Simulation summary

HISS gives SrZn2GaSi (I4mm) a cell volume per atom of 19.6 Å³/atom.
GGA-PBEsol predicts that Al4NAs3 (Amm2) (+1.5% biaxial strain in the (001) plane) has a cell volume per atom of 19.3 Å³/atom.